N12 gives $\mathrm{V_{Fe}}$[0] (next to 8 Fe, 2 Ge and 2 Si) in ordered Fe$_{3}$Ge$_{0.5}$Si$_{0.5}$ [P4/mmm] (supercell size: 32 atoms, reference: pure elements) (remark: doubtful: it includes the strain energy of another functional's geometry) a formation enthalpy of 1.80 eV.